{"formula": "(100) monoclinic Fe4Pt2Pd3 surface", "sg": "C2/m, no. 12", "case": "16.0 Å film", "xc": "DFT (PBEsol)", "remark": "doubtful", "DOS spin polarization near EF [%]": -60.30}
{"formula": "(010) monoclinic Cd5S2Se2Te surface", "sg": "Cm, no. 8", "case": "4.3 Å film", "xc": "SCAN+rVV10", "electron affinity χ [eV]": 3.68}